{"compound": "Ba1 F1 Ni1 P1", "space_group": "#129", "system": "-0.8% isotropic strain within the (001) plane", "method": "LDA", "density of states within about 0.2 eV of the Fermi energy [states/eV per atom]": 0.429}
{"compound": "Ge2 Mo6 P1", "space_group": "#189", "system": "lattice parameters set to V₆Ge₂P values", "method": "r²SCAN", "density of states within about 0.2 eV of the Fermi energy [states/eV per atom]": 0.578}
{"compound": "Ca1 Sc1 Zn4", "space_group": "#47", "system": "-1% isotropic strain within the (001) plane", "method": "r²SCAN", "density of states within about 0.2 eV of the Fermi energy [states/eV per atom]": 0.494, "E_strain [meV/atom]": 1.595, "mean in-plane normal stress in the tension-positive convention [GPa]": -1.389}
{"compound": "ordered YGa₀.₅Al₀.₅", "space_group": "#123", "method": "GGA-PBEsol", "density of states within about 0.2 eV of the Fermi energy [states/eV per atom]": 0.376, "⟨v_F⟩ [10⁵ m/s]": 4.882, "Hill-averaged shear modulus G_H [GPa]": 35.37, "Hill Young's modulus E_H [GPa]": 90.90, "C11 [GPa]": 90.60, "C12 [GPa]": 60.34}
{"compound": "η-Ti₃N₂", "method": "MS-PBEl", "density of states within about 0.2 eV of the Fermi energy [states/eV per atom]": 0.381}
{"compound": "In1 Mg1 Y2", "space_group": "#225", "method": "r²SCAN", "density of states within about 0.2 eV of the Fermi energy [states/eV per atom]": 0.649, "⟨v_F⟩ [10⁵ m/s]": 3.364, "Hill-averaged shear modulus G_H [GPa]": 31.57, "Hill Young's modulus E_H [GPa]": 79.62, "C11 [GPa]": 72.28, "C12 [GPa]": 47.18}
{"compound": "Au1 Cu2 Zr1", "space_group": "#25", "system": "lattice parameters set to ZrAuAg₂ values", "method": "GGA-PBEsol", "density of states within about 0.2 eV of the Fermi energy [states/eV per atom]": 0.622, "⟨v_F⟩ [10⁵ m/s]": 4.519, "directionally averaged bare plasma frequency [eV]": 4.790, "direction-averaged resistivity scaling figure of merit (ρ_0λ) [10⁻¹⁶ Ω m²]": 11.42}
{"compound": "Mo1 Nb1 W4", "space_group": "#12", "method": "GGA-PBEsol", "density of states within about 0.2 eV of the Fermi energy [states/eV per atom]": 0.405}
{"compound": "Ag2 Ni1 Sn1", "space_group": "#123", "system": "lattice parameters set to Cu₂NiSn values", "method": "GGA-PBEsol", "density of states within about 0.2 eV of the Fermi energy [states/eV per atom]": 0.384, "⟨v_F⟩ [10⁵ m/s]": 7.965, "largest on-site spin moment [μ_B]": 0.000, "directionally averaged bare plasma frequency [eV]": 7.378, "basal-plane Drude plasma energy ħω_p [eV]": 7.705, "free-carrier plasma energy in the c direction [eV]": 6.676}
{"compound": "Cr2Mn", "space_group": "Cmcm", "system": "+1.6% biaxial strain in the (010) plane, other dimensions held", "method": "HSE", "density of states within about 0.2 eV of the Fermi energy [states/eV per atom]": 0.694, "E_strain [meV/atom]": 11.72, "mean in-plane normal stress in the tension-positive convention [GPa]": 10.38}
{"compound": "Al2 Pd1 V1", "space_group": "#123", "method": "r2SCAN+SOC", "density of states within about 0.2 eV of the Fermi energy [states/eV per atom]": 0.627, "⟨v_F⟩ [10⁵ m/s]": 3.547}
{"compound": "Co1 Mn1", "space_group": "#51", "method": "mBEEF", "density of states within about 0.2 eV of the Fermi energy [states/eV per atom]": 0.760, "⟨v_F⟩ [10⁵ m/s]": 3.364}
{"compound": "Mo3 Rh1", "space_group": "#71", "method": "GGA-PBEsol", "density of states within about 0.2 eV of the Fermi energy [states/eV per atom]": 0.979, "⟨v_F⟩ [10⁵ m/s]": 3.711, "Hill-averaged shear modulus G_H [GPa]": 75.84, "Hill Young's modulus E_H [GPa]": 208.4, "directionally averaged bare plasma frequency [eV]": 5.609, "direction-averaged resistivity scaling figure of merit (ρ_0λ) [10⁻¹⁶ Ω m²]": 7.557}
{"compound": "Ga1 P1 Pt5", "space_group": "#123", "system": "lattice parameters set to Pt₅SnP values", "method": "vdW-DF3-opt1", "density of states within about 0.2 eV of the Fermi energy [states/eV per atom]": 0.195}
{"compound": "Ag5 Co1", "space_group": "#123", "method": "HSE", "density of states within about 0.2 eV of the Fermi energy [states/eV per atom]": 0.295, "spin polarization P close to the Fermi level [%]": -25.05, "largest on-site spin moment [μ_B]": 2.434}
{"compound": "Nb4RuMo3", "space_group": "P4/mmm", "method": "N12", "density of states within about 0.2 eV of the Fermi energy [states/eV per atom]": 0.639}